DFT results

Formula	Symmetry	Theory	Average volume of cobalt atoms by Bader partitioning [Å^3]	Average volume of arsenic atoms by Bader partitioning [Å^3]	Average volume of phosphorus atoms by Bader partitioning [Å^3]
Co2AsP	Pmn21	r2SCAN	9.9	15.1	14.0